DFT results

decomposition of an adsorbed C6 chain to adsorbed CCCCC and a carbon adatom on silicon-terminated NbSi2(10-12), chain-C6: a chain of bare carbon atoms / RPBE//rev-vdW-DF2 (remark: not checked against measurements) / energy of reaction with all species adsorbed separately: 0.71 eV
ZrSb2 (Pnnm), r2SCAN structure, axes c < a < b / r2SCAN + Boltzmann transport with a constant mean free path (remark: this method missed its lab check; the mean Hall coefficient's sign depends on the scattering that is assumed; the bands' parts of the mean Hall coefficient nearly cancel, so unequal scattering could change even its sign; so anisotropic that a polycrystal's value can lie far from the mean) / weak-field ordinary Hall coefficient at 295 K with the magnetic field along the a axis: 27.8 ×10⁻¹⁰ m³/C / 295 K ordinary Hall coeff. (low field, B along b, − for electrons, + for holes): 19.2 ×10⁻¹⁰ m³/C / 295 K low-field ordinary Hall coefficient (B along c, electrons negative, holes positive): -43.0 ×10⁻¹⁰ m³/C / direction-averaged ordinary low-field Hall coefficient RH at 295 K (negative for electrons): 1.34 ×10⁻¹⁰ m³/C
AlN in the amorphous state, reaction Al-N + NH3 → Al-NH2 + H-N of one molecule with one Al-N bond, at one 1.9 Å bond picked as typical, with the attacked Al bonded to 4 N, and the leaving N to 4 Al at angles of 112°, 116° and 121° to the bond, in the product / r2SCAN+rVV10 (remark: a learned potential made the glass; other bonds change too; the attacked bond doesn't fully break) / QTAIM charge of the attacked Al center: 2.44 e / Bader charge of the leaving nitrogen: -2.00 e / net Bader charge on the reacting molecule's N: -1.67 e / atoms-in-molecules (AIM) net charge of the transferred hydrogen: 0.36 e
a 4-atom In cluster on hydroxylated α-Al2O3(0001), with 15.3 bridging OH per nm², lowest flat-lying form / r2SCAN+rVV10 / minimum In-In interatomic distance in the cluster: 2.93 angstrom / shortest adsorbate–H(surface) distance: 2.45 angstrom / cluster net charge from Bader analysis: 0.17 e / total Hirshfeld spin moment of the cluster: 0.0 μB / metal–support adhesion energy of the whole cluster, with the free cluster held in its adsorbed shape (positive if bound): 1.80 eV
tetragonal titanium trialuminide (TiAl3) (I4/mmm), point defect Mo_{Al}, energetically preferred inequivalent site, rich-limit μ set by the bulk elements or by vacancies forming spontaneously, secondary compounds excluded / RPBE on r2SCAN geometries (remark: not checked against measurements) / Mo impurity formation energy in the Ti-rich limit, referenced to bulk Mo: 0.39 eV / Mo impurity formation energy in the Al-rich limit, referenced to bulk Mo: 0.91 eV
tetragonal niobium phosphide (NbP) (I4_1md), unsupported (112) film with a thickness of 0.44 nm, made, [11-1] transport at 300 K, 4 atomic planes, top and bottom surfaces differ, upper one terminated by Nb / RPBE on rescaled r2SCAN geometries (remark: not checked against measurements) / ballistic electrical conductance per unit width with a rigid -0.2 eV shift of the Fermi level: 3.55 G₀/nm / ballistic electrical conductance per unit width with a rigid -0.1 eV shift of the Fermi level: 1.40 G₀/nm / ballistic electrical conductance per unit width with a rigid +0.1 eV shift of the Fermi level: 1.44 G₀/nm / ballistic electrical conductance per unit width with a rigid +0.2 eV shift of the Fermi level: 2.60 G₀/nm
zinc-blende GaP (F-43m), Si on Ga's site / HSE06 (remark: not converged with the cell's size; this method missed its lab check) / transition level ε(0/+1) measured from the VBM: 2.09 eV / transition level ε(0/+1) measured down from the CBM: 0.17 eV; vs expt.: GaP (F-43m): defect level below the conduction band 0.085 eV (for Si, donor); GaP (zincblende, F-43m): defect level below the conduction band 82.1 meV (for Si, donor)
gas-phase reaction Si(CH3)3(OH) → Si(CH3)2(O) + CH4 / PBE0-D3(BJ) / transition-state imaginary frequency, given as a positive number: 1418 1/cm / O-H separation at the saddle point for the dissociating bond: 1.418 angstrom / Si-C separation at the saddle point for the dissociating bond: 2.15 angstrom / length of the forming C-H bond in the transition state: 1.333 angstrom
Si0.5Ge0.5(100) surface with OH on the Si atom and H on the Ge atom of every dimer, on alternating sides of the dimer row, etch step (*Ge)(*GeH)(*Si)Si(OH) + HF(g) + HF(g) → (*GeH)(*Si)SiF(OH) + *GeH + HF(g) (HF breaking the Si-Ge back bond, with a second HF as the proton's relay), silicon atom with starting bonds of 1.66 Å to oxygen, 2.36 Å to silicon and 2.39 and 2.47 Å to germanium, losing the 2.39 Å bond, 1.22 nm² simulation cell / HSE06-D3(BJ)//r2SCAN+rVV10 (remark: not checked against measurements; one random arrangement of the alloy) / combined adsorption energy E_ads of both molecules in the pre-reaction complex (negative if favourable): -1.32 eV / ΣE(isolated products) − ΣE(isolated reactants): -0.43 eV / energy of the separated products relative to the separated reactants for the best site found: -0.57 eV / reaction energy from separated reactants to adsorbed products: -0.92 eV / desorption energy of the gas-phase product: 0.48 eV
the gas-phase reaction CoCp(vtms)(CO) → CoCp(CO) + SiMe3(vinyl), vtms: vinyltrimethylsilane / CCSD(T)//PBE0-D3(BJ) (remark: a large T1 diagnostic) / bond strength as the dissociation enthalpy at T = 298 K: 158.5 kJ/mol
gaseous BS, name: boron monosulfide / ωB97X-D3(BJ) / zero-point vibrational energy: 0.076 eV / harm. freq.: 1229 1/cm
[CrCl(OH)2(H2O)3](aq), octahedral structure, 2S + 1 = 4 / B3LYP-D4/C-PCM with no outer waters / oxygen–hydrogen bond length for the most positive hydrogen: 0.973 angstrom / zero-point vibrational energy: 267.3 kJ/mol / Cr coordination number: 6
monoclinic zirconia (P2_1/c), point defect Au_{i}, ground-state configuration along the migration path / HSE06 (remark: a rival form or path lies close; not checked against measurements) / lowest principal value of the elastic dipole tensor for q = +3, EF = E_VBM (positive = expansive): 11.5 eV / second-largest principal value of the elastic dipole tensor Pij at q = +3 with the Fermi level at the valence band edge (positive sign for expansion): 22.1 eV / maximum principal elastic dipole, charge +3, EF − E_VBM = 0 (positive for expansion): 22.9 eV
hafnon (hafnium silicate), (Va_{O}–Va_{Si}) defect complex, Q = -3, S = 1/2, point group ~Cs / PBEsol on HSE06 geometries / total spin population on the Hf atoms: 0.64 electrons / total spin population on the O atoms: 0.33 electrons / total spin population on the Si atoms: 0.02 electrons
clean CoSi2(111) surface with Si–Co–Si trilayer termination, surface Co atom (bonded to 7 Si, and to N of the adsorbate; 0.2 Å below the adsorbate-free surface's top heavy atom) beside intact adsorbed N2, coverage = 0.91/nm2 / PBEsol ΔSCF on r2SCAN+rVV10 geometries (remark: its lab check passed, but had no case like this; its calibration, in a metal, may not carry over) / binding energy Eb of the cobalt 2p3/2 level with respect to the Fermi energy after calibration to one experimental line: 778.73 eV
vacancy of B in free-standing monolayer h-BN / HSE06 (remark: not checked against measurements) / E_f^0 referenced to α-boron: 10.52 eV / neutral defect formation energy (B-rich): 10.52 eV / neutral defect formation energy (N-rich): 7.85 eV
beta-Si3N4 (P63/m), interstitial Ag, net spin 0 μB at charge -1 and 1 μB at charge -2 / HSE06 (remark: one charge is never the lowest (negative U)) / configuration coordinate displacement ΔQ for the -1/-2 transition: 4.87 amu^½ Å / largest atom displacement on changing charge state, -1/-2: 0.59 angstrom
a-InGaZnO4 (cooling rate 270 K/ps), O atom (bonded to 1 In, 1 Ga and 1 Zn at 1.81 to 2.10 Å), pristine, quenched model 4 / LAK on r2SCAN geometries (remark: such values missed their lab check; a learned potential made the glass) / ¹⁷O C_Q: 2.99 MHz
gaseous SiMe3(O2CH), name: (formato)trimethylsilane / ωB97M-V//ωB97X-D3(BJ) (remark: the ion is at best metastable) / proportion of C 2p character in the extra electron's orbital in the optimised anion structure: 52 % / proportion of O 2p character in the extra electron's orbital in the optimised anion structure: 31 % / proportion of C 2s character in the extra electron's orbital in the optimised anion structure: 7 % / proportion of H 1s character in the extra electron's orbital in the optimised anion structure: 4 % / r.m.s. radius of the attached electron's orbital in the geometry-optimised anion: 1.6 angstrom
clean Ru(0001), band of the up-and-down vibration of H bonded to three Ru (one mode per cell) at the reacting site after the step EtSH → SEt* + H* (EtSH dissociates at a bond to H), A_cell = 1.0 nm² / PBEsol (remark: such values missed their lab check in r2SCAN+rVV10; the product may have lower forms) / wave number (harmonic): 1194 1/cm
WBr5 + SiI3 → WBr4 + SiBrI3 reaction with all species adsorbed on the Si-terminated (112) surface of the tetragonal phase of WSi2 / rev-vdW-DF2 (remark: this method missed its lab check; only an estimate, as no saddle converged) / Ea relative to separately adsorbed reactants: 0.84 eV
elementary step CH3C(CH2)CH3* + * → CH3C(CH)CH3* + H* on Ir(111) / harmonic transition-state theory on r2SCAN+rVV10//rev-vdW-DF2 (remark: the same calculation in rev-vdW-DF2 missed its lab check on barriers) / log10 of the forward rate coefficient in s⁻¹ at 200 °C: 12.0 / log10 of the forward rate coefficient in s⁻¹ at 300 °C: 12.2 / log10 of the forward rate coefficient in s⁻¹ at 400 °C: 12.2 / log10 of the reverse rate constant in s⁻¹ at 300 °C, per site at unit coverages: 8.4 / log10 of the fraction of gas-phase collisions with the surface that lead to reaction at 300 °C: 0.0
Fe(CO)2 + Cl⁺ dissociation channel of isolated FeCl(CO)2⁺ / ωB97M-V//ωB97X-D3(BJ) (remark: not checked against measurements; unsure, as CCSD(T) disagrees; the double hybrid and the other functionals disagree) / fragmentation energy at 0 K: 9.57 eV
homogeneous gas reaction WF6 + SiCl2 → W(SiCl2F)F5 (bond insertion) / ωB97M-V//ωB97X-D3(BJ) (remark: this method missed its lab check on transition metals' reaction enthalpies) / enthalpy of reaction at 298 K: -106.8 kJ/mol / Gibbs free energy of reaction at 100 °C and 1 bar: -49.0 kJ/mol / Gibbs free energy of reaction at 200 °C and 1 bar: -32.4 kJ/mol / Gibbs free energy of reaction at 300 °C and 1 bar: -15.8 kJ/mol / Gibbs free energy of reaction at 400 °C and 1 bar: 0.8 kJ/mol